First-principles data

Crystal	System	Method	Remark	Result
clean Cu(111)	reaction [C7H8N]* + HfCl4 → Cl* + [C7H8N]HfCl3 at a full inhibitor layer of p-toluidine (bound by toluidine → C7H8N* + ½ H2; 4.0 per nm²), less one molecule per cell,, 1.48 nm² cell	optB88-vdW//r2SCAN+rVV10	not checked against measurements	reaction energy including product desorption, relative to the separated reactants 0.37 eV
amorphous SiO2 with 4.1 OH per nm²	reaction O-[C3H9Si]* + NiCp2 → O-Ni(C5H5)* + [C3H9Si]C5H5 (NiCp2 = bis(cyclopentadienyl)nickel) at a full inhibitor layer of (dimethylamino)trimethylsilane (bound by SiMe3(NMe2) + H* → SiC3H9* + C2H7N; 2.8 per nm²), 1.45 nm² cell, gas at 10 Pa	transition-state theory on HSE06-D3(BJ)//r2SCAN+rVV10	not checked against measurements; one patch of a glass that a learned potential made; the slab has a lower form; with estimated vibrations	log k (base 10, k in s⁻¹) for the surface reaction from the adsorbed state at 250 °C -19.9
pristine (100) surface of TiN	reaction Ru(tmm)(CO)3 → Ru(tmm)(CO)2* + CO* (Ru(tmm)(CO)3 = tricarbonyl(trimethylenemethane)ruthenium) at a full inhibitor layer of 1,2-ethanedithiol (bound by ethanedithiol → C2H5S2* + ½ H2; 3.4 per nm²), less one molecule per cell,, 1.78 nm² cell, gas at 10 Pa	transition-state theory on optB88-vdW//r2SCAN+rVV10	not checked against measurements; from a constrained structure, not a true saddle; its electronic state is in doubt; other bonds change too; the product can fall back, so it assumes a further step that takes 1 s; the reference layer relaxed to a lower form; the top may be a constrained point on the way into the layer; with estimated vibrations	log10 of the net rate per site in s⁻¹ at 150 °C, ignoring competing reactions -15.1; log10 of the net rate per site in s⁻¹ at 250 °C, ignoring competing reactions -14.8; log10 of the net rate per site in s⁻¹ at 350 °C, ignoring competing reactions -14.6
a-Si3N4 surface bearing 4.3 NH2 groups and 4.3 NH groups per nm²	MoO2Cl2 adsorbed on a full inhibitor layer of octylphosphonic acid (bound by OctPO3H2 + NH2* → PC8H18O3* + NH3; 4.3 per nm²), less one molecule per cell,, 1.16 nm² cell	transition-state theory on ωB97M-V//r2SCAN+rVV10	not checked against measurements; one patch of a glass that a learned potential made; the reference layer relaxed to a lower form; the slab has a lower form; with estimated vibrations	log10 of the first-order rate constant for molecular desorption in s⁻¹ at 250 °C 12.1; log10 of the first-order rate constant for molecular desorption in s⁻¹ at 400 °C 13.1
clean Ru(0001)	reaction [C5H14NSi]* + HfCp2Me2 → Me* + [C5H14NSi]Hf(C5H5)2Me* (HfCp2Me2 = bis(cyclopentadienyl)dimethylhafnium) at a full inhibitor layer of (dimethylamino)trimethylsilane (bound by SiMe3(NMe2) → SiC5H14N* + ½ H2; 1.9 per nm²), less one molecule per cell,, 1.57 nm² cell, gas at 10 Pa	transition-state theory on r2SCAN+rVV10	not checked against measurements; from a constrained structure, not a true saddle; with estimated vibrations	log10 of the pre-exponential factor for the reaction from the adsorbed state in s⁻¹ at 250 °C 13.1; log k (base 10, k in s⁻¹) for the surface reaction from the adsorbed state at 250 °C -13.7
amorphous HfO2 with 6.7 OH per nm²	reaction HfCl4 → HfCl3* + Cl* at a full inhibitor layer of benzoic acid (bound by PhCOOH + OH* → C7H5O2* + H2O; 5.0 per nm²), 1.19 nm² cell, gas at 10 Pa	transition-state theory on rev-vdW-DF2//r2SCAN+rVV10	not checked against measurements; a higher saddle may lie on the way; one patch of a glass that a learned potential made; with estimated vibrations	Arrhenius activation energy at 250 °C, relative to the adsorbed state 2.94 eV; log k (base 10, k in s⁻¹) for the surface reaction from the adsorbed state at 250 °C -17.4; log10 of the back-reaction rate constant in s⁻¹ at 250 °C 10.5; log10 of the forward turnover frequency in s⁻¹ at 250 °C, neglecting the reverse reaction -27.2
OH-terminated amorphous Ta2O5 (4.7 OH nm⁻²)	reaction C2H5O* + H2 → EtOH + H* at a full inhibitor layer of ethanol (bound by EtOH + OH* → C2H5O* + H2O; 4.7 per nm²), 1.27 nm² cell	rev-vdW-DF2//r2SCAN+rVV10	r2SCAN+rVV10 missed its lab check on layers' densities and losses; one patch of a glass that a learned potential made; the slab has a lower form	reaction energy from the separated reactants to the adsorbed products 1.13 eV; reaction energy including product desorption, relative to the separated reactants 1.79 eV; desorption energy of the gaseous by-product 0.66 eV
H-capped germanium (100)-(2×1) surface, one H on each atom of the dimers	reaction Ru(tmm)(CO)3 → Ru(tmm)(CO)2* + CO (Ru(tmm)(CO)3 = tricarbonyl(trimethylenemethane)ruthenium), 1.28 nm² cell, gas at 10 Pa	transition-state theory on optB88-vdW//r2SCAN+rVV10	r2SCAN+rVV10 missed its lab check on sticking probabilities; with estimated vibrations	log k (base 10, k in s⁻¹) for the surface reaction from the adsorbed state at 250 °C -0.4